Compound & Space group & measured & Functional & Bulk modulus [GPa] \\
\hline
delafossite LaCuO2 & R-3m & bulk modulus = 154 GPa (delafossite, powder, 298 K, 3rd-order Birch-Murnaghan fit, high-pressure XRD) & r2SCAN & 108 \\